Q: What does DFT-LDA give for In substituting for Hg in wurtzite HgS (P63mc) (1 in 18) (remark: doubtful: it includes the strain energy of another functional's geometry)?
A: The substitution energy is -0.55 eV.

Q: What does vdW-DF-C09 give for a Ta_W center in NbWSe2Te2 (P-6m2, No. 187) (1 in 4) (remark: doubtful: it includes the strain energy of another functional's geometry)?
A: The substitution energy is -0.74 eV.

Task: estimate the DFT (PBEsol) result for an In_Al center (site 1 of 4) in Nb3Al5 (Pmmm, No. 47) (1 in 20).
Answer: substitution energy 0.82 eV

Task: estimate the DFT (PBE) result for B substituting for Si in Si4C3Ge (P-43m) (1 in 32).
Answer: substitution energy 1.45 eV